First-principles data

* benzotriazole adsorbed on α-cristobalite SiO2(101) with 4.9 single silanols per nm², molecularly adsorbed at 0.61 per nm²: r2SCAN+rVV10 slab deformation energy 0.32 eV, deformation energy of the adsorbate 0.05 eV, interaction energy between the distorted adsorbate and distorted surface -1.50 eV, dispersion component of the adsorption energy from the nonlocal correlation functional -0.32 eV
* MgCp2 adsorbed on Si(100)-(2×1), with one NH2 and one H on each dimer, and every NH2 on the same side of the row, molecularly adsorbed at 0.85 per nm²: r2SCAN+rVV10 (remark: partly dissociated, with a bond stretched by over 18%) slab deformation energy 0.35 eV, deformation energy of the adsorbate 1.53 eV, interaction energy between the distorted adsorbate and distorted surface -2.78 eV, dispersion component of the adsorption energy from the nonlocal correlation functional -0.48 eV